- (001) tetragonal KSn2Br5 surface (I4/mcm): r²SCAN+rVV10 CO adsorption energy with the functional used in this calculation -0.25 eV
- Rb3GdBr6 (C2), (10-1) surface: r²SCAN+rVV10 CO adsorption energy with the functional used in this calculation -0.544 eV, CO bond distance in the adsorbed state 1.123 Å
- (10-1) monoclinic Li3GdBr6 surface (C2): r²SCAN+rVV10 CO adsorption energy with the functional used in this calculation -0.449 eV, CO bond distance in the adsorbed state 1.122 Å
- (001) monoclinic DyHfF7 surface (P2_1): DFT (r2SCAN) CO adsorption energy with the functional used in this calculation -0.337 eV, CO bond distance in the adsorbed state 1.121 Å
- hexagonal CsMgBr3 (cesium magnesium tribromide) (P6_3/mmc), (10-10)-oriented surface: r²SCAN+rVV10 CO adsorption energy with the functional used in this calculation -0.216 eV, CO bond distance in the adsorbed state 1.128 Å
- InSn2I5 (I4/mcm), (001) surface: r²SCAN+rVV10 CO adsorption energy with the functional used in this calculation -0.149 eV, CO bond distance in the adsorbed state 1.126 Å